Sr2GaNbO6 (I4/m), N on O's site, site 4e at 0 0 0.25 | DFT-HSE06 | (3+/2+) defect level above the top of the valence band: 0.66 eV | (3+/2+) defect level below the bottom of the conduction band: 4.30 eV | (2+/-) defect level above the top of the valence band: 1.64 eV | (2+/-) defect level below the bottom of the conduction band: 3.32 eV
chromium diboride(0001) surface (No. 194), Cr-terminated, with B beneath | DFT-r2SCAN | WF: 4.6 eV; vs experiment: CrB2 (P6/mmm): work function 3.18 eV (extrapolated to 0 K from linear high-temperature dependence)
Zr<sub>2</sub>Co<sub>0.25</sub>Ir<sub>0.75</sub> (No. 140), random solid solution | DFT-r2SCAN | ⟨d<sub>NN</sub>(Zr–Co)⟩: 2.75 angstrom | ⟨d<sub>NN</sub>(Zr–Ir)⟩: 2.80 angstrom | average NN distance d(Co–Co): 2.79 angstrom | ⟨d<sub>NN</sub>(Co–Ir)⟩: 2.83 angstrom | average NN distance d(Ir–Ir): 2.89 angstrom
CsNdTe<sub>2</sub>(0001) surface (No. 166), terminated by half a layer of Cs, with Te beneath | r²SCAN+rVV10 | E<sub>surf</sub>: 0.4 J/m^2
Ba<sub>2</sub>Hf<sub>3</sub>O<sub>8</sub> (No. 12), Cl<sub>O</sub> center, atomic position 4i: 0.4, 0, 0.53 | r²SCAN with HSE06 band edges (remark: further charges may be stable) | number of unpaired electrons (q = +1): 0.00 | number of unpaired electrons (q = 0): 1
Ba2AgSi3 (Fddd), (011) surface, ending in Ag over Si | DFT-r2SCAN | scalar surface stress ½ Tr f (positive if tensile): 0.3 N/m
Al<sub>2</sub>As<sub>2</sub>Ba (No. 14), neutral Va<sub>Ba</sub> center, at the Ba-rich extreme | r²SCAN+rVV10 | ΔE<sub>f</sub> without atomic relaxation: 4.83 eV | total moment difference (final − initial): 0.0 μ_B
Zn1.25Mg0.75PN3 (Cmc21), random alloy | DFT-r2SCAN | ⟨d<sub>NN</sub>(Zn–N)⟩: 2.05 angstrom | ⟨d<sub>NN</sub>(Mg–N)⟩: 2.07 angstrom
Tb₂SiCl₂ (P3̄m1, No. 164), substitutional nitrogen on the silicon site (N_Si), growth conditions giving the lowest defect formation energy | r²SCAN+rVV10 with HSE06 band edges | midgap formation energy: 1.04 eV
Ge<sub>3</sub>Ta<sub>5</sub>(100) surface (No. 140), Ta-terminated, with Ge beneath | DFT-r2SCAN | surface relaxation Δz of the outer Ta atoms (relative to the slab center, outward positive): -0.28 angstrom
scheelite-type barium molybdate (No. 88), O<sub>i</sub> center | DFT-HSE06 (remark: further charges may be stable) | (3+/2+) defect level above the top of the valence band: 0.70 eV | (3+/2+) defect level below the bottom of the conduction band: 4.88 eV | (2+/0) defect level above the top of the valence band: 0.98 eV | (2+/0) defect level below the bottom of the conduction band: 4.60 eV | (0/2-) defect level above the top of the valence band: 3.49 eV | (0/2-) defect level below the bottom of the conduction band: 2.09 eV
Ag<sub>2</sub>CdSSe<sub>3</sub>Sn(11-2) surface (No. 8), Ag-terminated, with S beneath, from the bulk band edges | DFT-HSE06 | conduction band minimum below the vacuum level: 5.2 eV
NSbSr<sub>2</sub>Zn(001) surface (No. 11), Sr-terminated, with Sb beneath | r²SCAN+rVV10 | surface relaxation Δz of the outer Sr atoms (relative to the slab center, outward positive): -0.14 angstrom
Zn4O(AsO4)2 (P21/c), Li on Zn's site, site 4e at 0.02 0.19 0.01, in the growth that favours it most | r²SCAN with HSE06 band edges (remark: further charges may be stable) | midgap formation energy: 1.16 eV
AuCuSe<sub>4</sub> (No. 11), S<sub>Se</sub> center, site 2e, (x, y, z) = (0.65, 0.25, 0.07), μ limit with the lowest defect E<sub>form</sub> | r²SCAN with HSE06 band edges | E<sub>form</sub> at the VBM (q = 0): 0.19 eV
Fe0.25Al0.75BO3 (R-3c), random alloy | DFT-HSE06 | calculated VBM–CBM gap: 4.0 eV